Calculated properties

NH3 adsorbed on Ru(0001) precovered with 11.8 O per nm², 1.02 nm² cell / rev-vdW-DF2 / closest N(ads)–Ru(surf) contact: 2.18 Å / d(N–H) in the adsorbate: 1.03 Å